First-principles data

HSE06 run on Mg5Nb4O15 (P1) finished: theoretical band-gap energy = 4.75 eV